| Compound | Space group | Case | Method | Remark | E_vac − E_VBM [eV] | measured |
|---|---|---|---|---|---|---|
| (010)-oriented Sc3In2N5 surface | Immm, No. 71 | t_film = 6.8 Å | PBEsol | - | 4.03 | - |
| stishovite (SiO2) | - | (100) facet, t_film = 6.4 Å | RPBE | - | 8.65 | SiO2 (amorphous): ionisation energy = 9.4 eV |
| (100)-oriented In3P2Sb surface | Imm2, No. 44 | t_film = 8.6 Å | HSE06 | - | 5.37 | - |
| CaI2 | Pnnm | (001) surface, 6.8 Å film | r2SCAN | - | 6.10 | - |
| (0001)-oriented β-Si3N4 surface | - | t_film = 5.8 Å | PBEsol | - | 6.23 | - |
| (100)-oriented TlSe-type TlInS2 surface | I4/mcm, No. 140 | t_film = 3.9 Å | r2SCAN+rVV10 | - | 5.91 | - |
| (100)-oriented Si2CGe surface | Pmn21, No. 31 | t_film = 8.5 Å | PBEsol | - | 4.83 | - |
| P2Se3 | P21/c | sheet, 2 layers | HSE06 | - | 5.83 | - |
| (100)-oriented HfO2 surface | Pca21, No. 29 | t_film = 10.4 Å | SCAN | - | 7.52 | - |
| MoS2 | - | nanosheet | PBE | - | 5.92 | - |
| (11-20)-oriented InB3P2Sb2 surface | R3m, No. 160 | t_film = 3.7 Å | PBE+D3(BJ) | - | 4.89 | - |
| TiS2 | P-3m1, No. 164 | nanosheet, number of layers: 1 | optB88-vdW | - | 5.86 | - |
| 2H-SiC | P63mc | (10-10) surface, 13.3 Å film, hydrogen-capped | PBE | - | 4.96 | - |
| (100)-oriented Ruddlesden–Popper KLaTiO4 surface | - | t_film = 7.6 Å | r2SCAN+rVV10 | - | 4.80 | - |
| (11-20)-oriented wurtzite GaSb surface | P63mc, No. 186 | t_film = 4.3 Å | PBEsol | - | 5.10 | GaSb (F-43m): ionisation energy = 4.76 eV |
| LaYO3 | C2/m | (001) surface, 22.9 Å film | vdW-DF-C09 | - | 4.95 | - |
| wurtzite GaN | P63mc | (11-20) surface, 14.3 Å film | WC | - | 5.86 | GaN (P63mc): ionisation energy = 7.5 eV (p-type; sum of electron affinity and band gap) |
| (10-10)-oriented wurtzite CdS surface | - | t_film = 14.3 Å | PBE | - | 5.90 | CdS (P63mc): ionisation energy = 7.21 eV |
| (11-20)-oriented GaAlSb2 surface | P3m1, No. 156 | t_film = 11.0 Å | PBE | - | 4.82 | - |
| (001)-oriented beta-BeO surface | - | t_film = 9.4 Å | PBE+D3 | - | 6.94 | - |
| (100)-oriented theta-Al2O3 surface | - | t_film = 11.6 Å | HSE06@PBE | - | 8.31 | - |
| (11-20)-oriented InGaAsSb surface | R3m, No. 160 | t_film = 6.6 Å | PBEsol+D3(BJ) | - | 4.83 | - |
| GeBi2Te4 | - | sheet | PBE | doubtful | 4.61 | - |
| (11-20)-oriented LaYSb2 surface | R-3m, No. 166 | t_film = 4.5 Å | PBE | - | 4.15 | - |
| (11-20)-oriented wurtzite AlAs surface | - | t_film = 6.0 Å | HSE06 | - | 5.90 | AlAs (F-43m): ionisation energy = 6 eV |
| (11-20)-oriented AlVC2 surface | R3m, No. 160 | t_film = 8.1 Å | LDA | - | 4.79 | - |
| (010)-oriented Na2SeO4 surface | Fddd, No. 70 | t_film = 5.2 Å | r2SCAN | - | 7.23 | - |
| WSTe | Cm, No. 8 | nanosheet, number of layers: 1 | PBE+D3(BJ) | doubtful | 4.73 | - |
| (11-20)-oriented Ga2AlAs3 surface | P3m1, No. 156 | t_film = 6.0 Å | PBEsol | - | 5.15 | - |
| Tl3Br2I | P-6m2 | (11-20) surface, 6.8 Å film | PBEsol | - | 5.24 | - |
| MoSeS | C2/m, No. 12 | nanosheet, N = 2 layers | PBE+D3(BJ) | - | 5.20 | - |
| Al2InGaTeSe3 | - | nanosheet | PBEsol+D3(BJ) | doubtful | 5.77 | - |